Calculated properties

## InGaZnO4 [P2/m, no. 10], Si–Si defect pair (Si_Ga–Si_Ga), Ga and Zn ordered in rows, charge +2, Ci but nearly C2h symmetry, local vibrational mode: the 3rd highest of 8
RPBE at r²SCAN's lattice results
remark: its lab check passed, but had no case like this
ω_harm: 851 1/cm

## a-SiO2 (4.1 OH/nm²), reaction benzaldehyde → C7H6O* (in which the surface's O-Si bond parts), 1.45 nm² cell
optB88-vdW//r²SCAN+rVV10 results
remark: not checked against measurements; one patch of a glass that a learned potential made; the slab has a lower form
reaction energy before product desorption, relative to the separated reactants: -1.41 eV

## bare monoclinic HfO2(001), ordered monolayer of the amine C10H6F17N (R-NH2 → RNH2*, R = 1H,1H,2H,2H-perfluorodecyl)
r²SCAN+rVV10 on rev-vdW-DF2 geometries results
remark: not checked against measurements; a small difference, which magnifies errors; at one density or more, includes a rearrangement of the surface
energy change per molecule added on taking the packing density from 1.90 to 2.53 per nm² (negative if energy is released): -3.4 eV
energy change per molecule added on taking the packing density from 2.53 to 3.79 per nm² (negative if energy is released): -2.1 eV

## pristine Ru(0001), methoxo(methyl)bis(methylcyclopentadienyl)hafnium adsorbed on a full inhibitor layer of butylphosphonic acid (bound by BuPO3H2 → PC4H10O3* + ½ H2; 5.7 per nm²), less one molecule per cell,, 1.57 nm² cell
transition-state theory on rev-vdW-DF2//r²SCAN+rVV10 results
remark: not checked against measurements; the reference layer relaxed to a lower form; with estimated vibrations
Arrhenius activation energy of molecular desorption at 250 °C: 0.61 eV
log10 k_des (k_des in s⁻¹) for desorption of the intact molecule at 150 °C: 11.4
log10 k_des (k_des in s⁻¹) for desorption of the intact molecule at 250 °C: 12.9

## Br/Si(111) at a coverage of one Br on every top-layer Si atom, etch step (*Si)3SiBr + HF(g) → (*Si)3SiF + HBr(g) (HF replacing Br), 1.15 nm² cell
HSE06-D3(BJ)//r²SCAN+rVV10 results
remark: not checked against measurements
E_ads of the reactant (negative if bound): -0.17 eV
E(separated products) − E(separated reactants): 0.05 eV
reaction energy from separated reactants to adsorbed products: -0.24 eV
energy required to desorb the volatile reaction product: 0.29 eV

## beta-Si3N4, O–H defect pair (O_i–H_i), charge 0, spin 1/2, about C1 symmetry, nucleus: Si with 4 N at 1.72 to 1.74 Å, 3.04 Å from the atom with the most spin
r²SCAN on HSE06 geometries results
remark: this charge is never the stable one; the isotropic part lacks core polarization
Fermi-contact hyperfine coupling a for silicon-29: 2.78 MHz
b(²⁹Si) (A∥ = a + 2b): -0.41 MHz

## the reaction AlHCl* → AlCl* + H* on Ir(111)
rev-vdW-DF2 results
transition-state Al–H bond length for the bond being broken: 3.07 Å
magnitude of the imaginary frequency at the transition state in the rigid-slab approximation: 229 1/cm
Bader charge on the adsorbate in the transition state (net): 1.17 e
zero-point vibrational energy correction to the forward reaction barrier: -0.07 eV